Simulation summary

r2SCAN run on 4H-SiC, Ni_C, 4H structure, nickel shifted off the quasicubic carbon site to an interstitial-like position next to the vacancy, charge state +2 finished: off-center displacement of Ni = 1.32 Å
HSE06 ΔSCF on r²SCAN geometries run on amorphous In-Ga-Zn oxide (In:Ga:Zn = 1:4:1), O atom (neighbours Ga at 1.89 Å (which has 4 O), Ga at 1.93 Å (4 O), Ga at 1.93 Å (4 O)), defect-free, quenched sample 1 (remark: not checked against measurements; a learned potential made the glass) finished: O 1s core-level shift (CLS) from the mean O binding energy in the pristine film = 1.00 eV